Simulation summary

## hexagonal BaCl$_2$
DFT (PBE) results
mean electron mass: 0.61 electron masses

## AlGaInN$_3$ (space group No. 36)
PW91 results
mean electron mass: 0.18 electron masses

## GeSi2 (space group I-4m2), +1% uniaxial strain along [001]
DFT (PBEsol) results
mean electron mass: 0.27 electron masses

## Ba3ZrHf2O9 (space group Cmmm)
LDA+U results
mean electron mass: 0.45 electron masses

## BrF$_3$ (space group No. 36)
rev-vdW-DF2 results
mean electron mass: 1.46 electron masses

## ordered Rb$_{0.5}$Li$_{0.5}$CdCl$_3$ (space group No. 123), at 3 GPa
BLYP results
mean electron mass: 0.26 electron masses

## Al$_2$LuLaO$_6$ (space group No. 51), -3.6% biaxial strain in the (010) plane
DFT (PBE) results
mean electron mass: 0.72 electron masses

## Zr$_3$Si$_3$N$_8$ (space group No. 166)
DFT (PBEsol) results
mean electron mass: 0.50 electron masses